Calculated properties

Q: What does DFT (r2SCAN) give for Hf$_{0.5}$Zr$_{0.5}$O$_2$ (Pca2₁) doped with Ce at 6.25% of the cation sublattice (stress-free, one quasi-random Hf15Zr15Ce2O64 cell, single domain, axis 1 the long one and 3 along the polarization as counted from fluorite) (remark: not checked against measurements)?
A: The piezoelectric charge coefficient (d33) is -2.0 pm/V, the piezoelectric charge coefficient (d31) is -3.6 pm/V, the piezoelectric charge coefficient (d32) is -2.3 pm/V, the piezoelectric charge coefficient (d15) is -3.2 pm/V, the piezoelectric charge coefficient (d24) is 7.7 pm/V and the d$_{33}$,f of a substrate-clamped film along the c axis is -3.78 pm/V.

Q: What does RPBE//rev-vdW-DF2 give for the reaction WCl5* + SiH3* → WCl4* + SiH3Cl* on Si-terminated tetragonal WSi2(112) (remark: the saddle is mainly another motion than the bond's breaking; a reactant or product has no intact minimum; further bonds break past the saddle)?
A: The activation energy E$_a$ (reference: reactants adsorbed separately) is 0.65 eV.

Q: What does B2GP-PLYP-D3(BJ)//ωB97X-D3(BJ) give for gaseous IrF3(OH)⁻ (triplet, anion of: trifluoro(hydroxo)iridium) (remark: the singlet is spin-contaminated, so the true gap is probably about twice this)?
A: The electronic energy of the singlet state with respect to the triplet state is 0.37 eV.

Q: What does ωB97M-V//ωB97X-D3(BJ) give for gaseous SnClI2 (name: chlorodiiodotin)?
A: The I 5p AO contribution to the excess-electron MO (optimized anion) is 44 %, the Sn 5s AO contribution to the excess-electron MO (optimized anion) is 23 %, the Sn 5p AO contribution to the excess-electron MO (optimized anion) is 21 %, the Cl 3p AO contribution to the excess-electron MO (optimized anion) is 9 % and the excess-electron orbital RMS radius (optimised anion) is 2.5 Å.

Q: What does hybrid DFT (HSE06) give for wurtzite AlN with Er on 33.3% of the cation sites (stress-free, one quasi-random Al32Er16N48 cell, single domain) (remark: the same calculation in r2SCAN+rVV10 missed its lab check)?
A: The piezoelectric charge coefficient (d33) is 16.7 pm/V, the piezoelectric charge coefficient (d31) is -7.1 pm/V, the piezoelectric charge coefficient (d15) is -4.4 pm/V and the d$_{33}$,f of a substrate-clamped film along the c axis is 9.11 pm/V.

Q: What does r2SCAN+rVV10 give for the reaction CF3COOH → O2CCF3* + H* on Cu(111) (clean surface) (0.88 nm² cell) (remark: not checked against measurements)?
A: The final-state energy with products adsorbed, relative to reactants at infinite separation is -1.28 eV.

Task: estimate the PBE0-D3(BJ)//ωB97X-D3(BJ) result for the gas-phase dissociative ionization e⁻ + AlCl2(NCO) → AlCl2⁺ + NCO + 2 e⁻ (remark: not checked against measurements).
Answer: thermodynamic threshold energy at 0 K 12.97 eV

Q: What does HSE06+rVV10 on r2SCAN+rVV10 geometries give for one Sb atom on free-standing graphene with a six-atom hole (one ring) whose 6 rim atoms each carry one H (remark: not checked against measurements; assumes that the spin changes freely)?
A: The cross-layer diffusion barrier starting at the landing site is 1.62 eV.

Task: estimate the ωB97M-V/C-PCM//B3LYP-D4 result for the aqueous cleavage of the Si-N bond of SiF3-NH2 (a cluster model of silicon nitride) by F⁻ (3 further explicit waters, etchant at 1 mol/L, associative path) (remark: this method missed its lab check; the change with temperature is unreliable; rough, as its top isn't a saddle; ωB97M-V's Si-N barriers are far below those from measured etch rates).
Answer: log10(k$_{Eyring}$/s⁻¹) per bond at 80 °C with 1 mol/L etchant 5.8

Task: estimate the DFT (r2SCAN) result for Cr on Al's site in MgAl2O4 spinel (Fd-3m).
Answer: nearest-neighbour Cr–O distance, charge state +1 1.91 Å, magnitude of the Cr displacement from its lattice site for defect charge +1 0.00 Å, nearest-neighbour Cr–O distance, charge state 0 1.99 Å, magnitude of the Cr displacement from its lattice site for defect charge 0 0.00 Å, nearest-neighbour Cr–O distance, charge state -1 2.04 Å and magnitude of the Cr displacement from its lattice site for defect charge -1 0.00 Å

Task: estimate the scalar-relativistic r2SCAN result for the B–Ga pair (neutral atoms, isolated) (lowest electronic state found, spin-unrestricted) (remark: spin-contaminated, so the true ground state's may differ).
Answer: twice the total spin projection (2S_z) at 1.4 Å 2, twice the total spin projection (2S_z) at 1.5 Å 2, twice the total spin projection (2S_z) at 1.6 Å 2 and twice the total spin projection (2S_z) at 1.8 Å 2

Q: What does HSE06 ΔSCF on r2SCAN+rVV10 geometries give for a B atom (in BF2; bonded to 2 F, and to Si of the surface) of reacted BF3 (split into BF2 (on Si) and F (on Si)) on bare Si(100), with buckled dimers (p(2×2)) (coverage 0.85 per nm²) (remark: its lab check passed, but had no case like this; other products may be lower; less sure, as electrons probably drifted into a level that the hole pulls down)?
A: The B 1s BE (vs. E$_{vac}$ of the adsorbate-free surface, one-point calibration to experiment) is 197.43 eV.

Q: What does PBEsol at r2SCAN's lattice give for Mg substituting for Si adjacent to P substituting for Si (MgSi–PSi) in low quartz (silica) (charge -1, C1 symmetry, local vibrational mode: the 2nd highest of 2, mainly a stretch of O-P, in a phonon gap) (remark: its lab check passed, but had no case like this)?
A: The harmonic vibrational frequency is 996 1/cm.

Task: estimate the r2SCAN with an RPA correction result for the intrinsic stacking fault on (111) in ZnSe (F-43m) (remark: the same calculation in r2SCAN missed its lab check).
Answer: fault energy per unit area 13.3 mJ/m²

Q: What does r2SCAN+rVV10//rev-vdW-DF2 give for the bond scission of adsorbed Al(C$_2$H$_5$)$_3$Cl that gives Al(C$_2$H$_5$)$_2$Cl* and C$_2$H$_5$* on the Al-terminated (110) surface of Al$_3$Ti (remark: the same calculation in rev-vdW-DF2 missed its lab check; an earlier saddle may be higher; only an estimate, as no saddle converged; further bonds break past the saddle)?
A: The barrier height from the adsorbed reactant to the transition state is 0.33 eV.

Task: estimate the DFT (LDA) result for a 4-layer stack of BN in Ab Ca Ac Cb stacking (sites lettered from the bottom, anions in capitals) (remark: not checked against measurements).
Answer: atom-averaged electrostatic potential of layer 2 minus that of layer 1 (counting from the bottom) -129.0 mV, atom-averaged electrostatic potential of layer 3 minus that of layer 2 (counting from the bottom) 0.0 mV and atom-averaged electrostatic potential of layer 4 minus that of layer 3 (counting from the bottom) 129.0 mV